{"compound": "1T'-tantalum(IV) telluride", "space_group": "C2/m, No. 12", "system": "selenium on the tellurium site (site 3 of 3), site fraction 1/18", "method": "PET-OMat-S (machine-learned potential)", "remark": "doubtful: it includes the strain energy of another functional's geometry", "substitutional energy [eV]": -0.67}